LDA run on CsKTaCl6 (I-4m2) (remark: doubtful: the average over energy may be far from the value at the Fermi level itself, and can even change the other way) finished: density of states within about 0.4 eV of the Fermi level = 0.549 states/eV per atom
PBEsol run on Li4MgHg2Ge (R3m) finished: density of states within about 0.4 eV of the Fermi level = 0.248 states/eV per atom
PBE run on Be3Ga (P-6m2), neutral Be-on-Ga antisite, 48-atom cell finished: density of states within about 0.4 eV of the Fermi level = 0.220 states/eV per atom
LAK run on ReWMoO9 (P2/m) finished: density of states within about 0.4 eV of the Fermi level = 0.136 states/eV per atom
r2SCAN run on Al2NP (R-3m), neutral Al vacancy, 28-atom cell finished: density of states within about 0.4 eV of the Fermi level = 0.109 states/eV per atom
PBEsol run on Li3Ag (P63/mmc) finished: density of states within about 0.4 eV of the Fermi level = 0.351 states/eV per atom
PBE run on MnFe5Se6 (P-3m1), In substituting for Fe (site 2 of 3), 20% In finished: density of states within about 0.4 eV of the Fermi level = 0.838 states/eV per atom, spin polarisation near the Fermi level = -9.57 %, net spin moment of the cell = 5.265 μB, largest spin moment on one atom = 3.207 μB
revPBE run on Ta3Ga2 (P4/mbm) finished: density of states within about 0.4 eV of the Fermi level = 0.355 states/eV per atom
PBE run on L12 HfRh3, neutral vacant Rh site (Va_Rh), supercell of 32 atoms finished: density of states within about 0.4 eV of the Fermi level = 0.981 states/eV per atom
PBEsol run on CoNiSi2 (Pmmm), Ir-on-Co substitution (Ir_Co), -3.6% biaxial strain in the (100) plane, 1/8 doping finished: density of states within about 0.4 eV of the Fermi level = 0.506 states/eV per atom
PBEsol run on CrAlB3 (Cm) finished: density of states within about 0.4 eV of the Fermi level = 0.248 states/eV per atom
PBE run on PdPt5Ge3 (Amm2) finished: density of states within about 0.4 eV of the Fermi level = 0.245 states/eV per atom, energy of mixing from Pd2Ge and Pt2Ge in the P-62m structure = 0.225 meV/atom
PBE run on In3GaAs2Sb2 (P3m1) finished: density of states within about 0.4 eV of the Fermi level = 0.052 states/eV per atom
r2SCAN run on Ti2CSn MAX phase, B-on-C substitution (B_C), +1.6% biaxial strain in the (0001) plane (indexed on the ordered cell), 25% B doping finished: density of states within about 0.4 eV of the Fermi level = 0.428 states/eV per atom
r2SCAN run on zirconium diarsenide (Pnma), neutral vacant Zr site (Va_Zr), supercell of 24 atoms finished: density of states within about 0.4 eV of the Fermi level = 0.302 states/eV per atom
PBE run on Si3GeSn2 (P3m1), neutral Ge vacancy, 24-atom cell (remark: doubtful) finished: density of states within about 0.4 eV of the Fermi level = 0.295 states/eV per atom
GFN1-xTB (tight binding) run on SnSi4Ge5 (R3m) finished: density of states within about 0.4 eV of the Fermi level = 0.078 states/eV per atom
LAK run on EuVSe4 (I41/amd) (remark: doubtful) finished: density of states within about 0.4 eV of the Fermi level = 0.681 states/eV per atom, spin polarisation near the Fermi level = 85.00 %
PBE run on BeCo2Si (Fm-3m) (remark: doubtful) finished: density of states within about 0.4 eV of the Fermi level = 0.400 states/eV per atom
r2SCAN run on rock-salt zirconium(III) nitride (Fm-3m), neutral vacant Zr site (Va_Zr), supercell of 32 atoms finished: density of states within about 0.4 eV of the Fermi level = 0.311 states/eV per atom
PBEsol run on Ti3VSi4 (Pmmm), Mn-on-Ti substitution (Mn_Ti) (site 2 of 3), 8.33% Mn doping finished: density of states within about 0.4 eV of the Fermi level = 0.674 states/eV per atom, spin polarisation near the Fermi level = 1.85 %, largest spin moment on one atom = 1.901 μB
PBE run on L12 AlFe3 (Pm-3m) finished: density of states within about 0.4 eV of the Fermi level = 0.703 states/eV per atom, spin polarisation near the Fermi level = -26.55 %, largest spin moment on one atom = 2.288 μB [expt.: AlFe3 (D03, Fm-3m): ordered moment = 2.14 μB (for Fe, the other Fe site, not Fe1)]
optB88-vdW run on InLiO (P4/mmm), with -1.5% equibiaxial strain parallel to (001) in the ordered crystal's frame finished: density of states within about 0.4 eV of the Fermi level = 0.191 states/eV per atom
PBEsol run on Ti4C3N (Pm-3m), neutral vacant N site (Va_N), supercell of 32 atoms finished: density of states within about 0.4 eV of the Fermi level = 0.266 states/eV per atom